bare Ge(100), with buckled dimers (p(2×2)) versus amorphous SiO2 with 4.1 OH per nm², initial uptake of SiH4 with no inhibitor, precursor at 10 Pa by transition-state theory on r2SCAN+rVV10 (no better than guessing on published processes) (remark: this method missed its lab check on sticking probabilities; first steps on ideal surfaces, not a film's selectivity; one patch of a glass that a learned potential made; the slab has a lower form; this approach missed its lab check on selectivity) -> log10 of the uptake rate on bare Ge over that on SiO2 (400 °C) 7.6